At the r2SCAN level, an O atom (bonded to 1 In and 2 Ga at 1.84 to 2.22 Å) in InGaZnO4 in the amorphous phase (quenched sample no. 7, free of defects) (remark: such values missed their lab check; a learned potential made the glass) shows a NQCC C_Q for ¹⁷O of 5.05 MHz and a quadrupolar asymmetry parameter ηQ of 0.64.